DFT results

At the hybrid DFT (HSE06) level, SbNO in I2₁2₁2₁, No. 24 (uniaxial strain ∥ [001]: -4.5%, transverse dimensions constant) shows an average distance from each atom to its closest neighbor of 1.919 Å, a minimum first-shell distance around N of 1.917 Å and a longest center-to-vertex distance in the N coordination polyhedron of 1.917 Å.
At the DFT (r2SCAN) level, Ta4AuHgC2 in P-6m2 (on the lattice of Hf4AuHgC2) shows an average distance from each atom to its closest neighbor of 2.429 Å and a mean Ta-site bond distance (CN = 3) of 2.211 Å.
At the DFT (r2SCAN) level, NbPt₃ in I4/mmm, No. 139 ((001)-plane biaxial strain: +2.4%, cell clamped out of plane) shows an average distance from each atom to its closest neighbor of 2.853 Å, a minimum first-shell distance around Pt of 2.853 Å and a longest center-to-vertex distance in the Pt coordination polyhedron of 2.853 Å.
At the hybrid DFT (HSE06) level, gamma-Si3N4 in Fd-3m (+3% biaxial strain in the (111) plane, other dimensions held) shows an average distance from each atom to its closest neighbor of 1.832 Å, a minimum first-shell distance around Si of 1.778 Å and a longest center-to-vertex distance in the Si coordination polyhedron of 1.911 Å.